First-principles data

triclinic RbK2SbBr8 (space group P-1) / r2SCAN+rVV10 / volume 34 Å3/atom
tetragonal MgW2Rh9 (space group P4/mmm) / r2SCAN meta-GGA / average Bader volume per Mg atom 5.0 Å^3 / average Bader volume per W atom 12.9 Å^3 / average Bader volume per Rh atom 15.5 Å^3
orthorhombic MgSb2H2F14 (space group Pnma) / r2SCAN meta-GGA / electron effective mass along [010] 0.95 mₑ / effective electron mass in the c direction 0.98 mₑ / electron effective mass along a 1.2 mₑ
tetragonal RaMg2RuH8 (space group P42/mmc) / r2SCAN meta-GGA / theoretical Eg^dir 2.39 eV / theoretical Eg (with SOC) 2.26 eV